DFT results

compound & space group & functional & result \\
\hline
NbPt3S8 & P-3m1 & LDA (VWN) & average DOS within approximately ±0.4 eV of the Fermi level 0.328 states/eV per atom \\
Pt$_3$S$_4$Se$_2$ & P3m1, trigonal & MGGAC & hole effective mass (harmonic mean over directions) 1.094 m_0 \\
monoclinic AgHg2ScSe3S & #8 & r2SCAN & mass density 6.190 g/cc; average nearest-neighbour interatomic distance 2.544 Å; length of lattice vector a 8.585 Å; b lattice parameter 8.537 Å; c-axis lattice parameter 7.379 Å; conventional unit cell angle β 125.3 ° \\
CaMgBiI (calcium magnesium bismuth iodide) & R$\bar{3}$m, rhombohedral & r²SCAN+D3(BJ) & E$_f$ -1.2 eV/atom \\